DFT results

## (101̄0) Mo₃CrN₄ surface in P3̄m1, no. 164, 9.8 Å thick film
DFT-PBE results
remark: doubtful
average nearest-neighbor distance ⟨dNN⟩: 2.077 Å
slab thickness between the outermost nuclei: 8.816 Å
separation of the closest pair of atoms: 1.910 Å

## (010) PdNiGe₂ surface in Pmc2₁, no. 26, 12.0 Å thick film
DFT-PBEsol results
average nearest-neighbor distance ⟨dNN⟩: 2.396 Å
slab thickness between the outermost nuclei: 10.73 Å
separation of the closest pair of atoms: 2.343 Å

## NaCrSe2, (11-20) film, about 8 Å thick (on the ordered crystal's own axes), with Ag for the outermost Na
DFT-PBE results
average nearest-neighbor distance ⟨dNN⟩: 2.524 Å
vertical height h between the lowest and highest atoms: 5.877 Å
shortest interatomic distance between a substituted site and the remainder of the film: 2.635 Å

## Y2Sc3N5 in I4/mmm, (110) surface, 4.7 Å film
DFT-PBEsol results
average nearest-neighbor distance ⟨dNN⟩: 2.162 Å
slab thickness between the outermost nuclei: 2.379 Å
separation of the closest pair of atoms: 2.074 Å

## BaTe3 in P-421m, (100) surface, 15.8 Å film
DFT-PBEsol results
average nearest-neighbor distance ⟨dNN⟩: 3.122 Å
slab thickness between the outermost nuclei: 15.12 Å
separation of the closest pair of atoms: 2.966 Å

## In4Ga2Se3S3, sheet
DFT-PBEsol results
average nearest-neighbor distance ⟨dNN⟩: 2.476 Å
vertical height h between the lowest and highest atoms: 5.264 Å
a-axis length: 3.819 Å
b: 19.91 Å
mean bond length at the In site for 4-fold coordination: 2.592 Å
mean bond length at the Ga site for 4-fold coordination: 2.483 Å

## (010) W₂MoSi₆ surface in Fmmm, no. 69, 7.9 Å thick film
DFT-PBE results
average nearest-neighbor distance ⟨dNN⟩: 2.549 Å
slab thickness between the outermost nuclei: 6.360 Å
separation of the closest pair of atoms: 2.534 Å

## MoSTe in R3m, no. 160, 2D sheet, layer count 2
PBE+D3(BJ) results
average nearest-neighbor distance ⟨dNN⟩: 2.518 Å
vertical height h between the lowest and highest atoms: 9.762 Å
mean layer spacing: 6.373 Å